First-principles data

Calculations on zinc blende manganese telluride (type: rock salt) with the RPA on a second structure type (on r2SCAN's orbitals) yield a RPA total energy of the NaCl-type polymorph relative to this structure of 3 meV per atom.